Calculated properties

crystal & symmetry & theory & result \\
\hline
orthorhombic intermetallic Mn2Co3Ga & Cmmm, No. 65 & r²SCAN & bulk modulus K 186 GPa \\
orthorhombic potassium molybdenum fluoride K2MoF5 & P212121, No. 19 & r2SCAN+U & net magnetic moment μ 0.0 μ_B/atom \\